First-principles data

| formula | symmetry | theory | result | experimental value |
|---|---|---|---|---|
| Ca₂InNi₇P₃ | I4̄m2 | r2SCAN meta-GGA | bulk modulus 137 GPa | - |
| AgRhSe₂ | R3̄m | r2SCAN meta-GGA | energy above hull 30 meV/atom; cohesive energy 3.70 eV/atom; density 6.86 g/cm³ | - |
| NbCoIrZn | F-43m | r2SCAN meta-GGA | volume 14.2 Å³ per atom | - |
| RbHgV2Br8 | C2/m | HSE06 hybrid DFT | sizes of the largest moments within atomic spheres (V) 1.72 μB; sizes of the largest moments within atomic spheres (Hg) 0.41 μB | - |
| MgGaAlSe4 | I-4 | r2SCAN+rVV10 | distance to the next valence band 0.00 eV | - |
| tetralithium diphosphate | C2/c | r2SCAN + SOC | valence spin splitting 0.00 meV; valence spin splitting coefficient α 0.00 eV Å; conduction spin splitting 0.00 meV; conduction spin splitting coefficient α 0.00 eV Å | - |
| Bi₃GaIn₄ | C2/m | r2SCAN+rVV10 | colour CIELAB (L*) 93; colour CIELAB (a*) 0.00; colour CIELAB (b*) 0.00; colour CIELAB (C*) 0.00 | - |
| Cr₂O₈SrZn | R3̄ | r2SCAN meta-GGA | energy above hull 55 meV/atom; cohesive energy 4.86 eV/atom; density 4.28 g/cm³ | - |
| AgHfTi₂ | P4/mmm | r2SCAN meta-GGA | nearest neighbours (Ti–Ag) 2.90 Å; nearest neighbours (Hf–Ti) 2.98 Å | - |
| AuIn₅ | C2/m | r2SCAN meta-GGA | interband ε2 (0.5 eV) 119; interband ε2 (0.75 eV) 91; interband ε2 (1 eV) 63; interband ε2 (1.25 eV) 50; interband ε2 (1.5 eV) 43; interband ε2 (2 eV) 20 | - |
| CsI₆ScY | C2 | r2SCAN+rVV10 | net magnetic moment 0.00 μB per atom | - |
| rock-salt caesium bromide | - | r2SCAN+rVV10 | bulk modulus 14 GPa | CsBr (B2 (CsCl-type), Pm-3m): bulk modulus 15.7 GPa |